* bare TiN(100), bis(tert-butylimido)bis(dimethylamido)molybdenum adsorbed on a full inhibitor layer of 3-hexyne (bound by hexyne → C6H9* + ½ H2; 2.8 per nm²), less one molecule per cell,, 1.78 nm² cell: r2SCAN+rVV10 shortest distance from the molecule's H to the surface's Ti 2.68 Å, height of the precursor's Mo above the undisturbed layer's top heavy atom 1.3 Å, net Bader charge of the adsorbed molecule -0.01 e